r²SCAN+rVV10 predicts that octafluorocyclobutane adsorbed on Ru(0001), with a quarter layer of O in hcp hollows (2×2) (coverage 0.99 per nm², intact) has a shortest interfacial F-Ru bond, adsorbate F to substrate Ru of 2.63 Å and a largest C-F bond length change upon adsorption of 0.029 Å.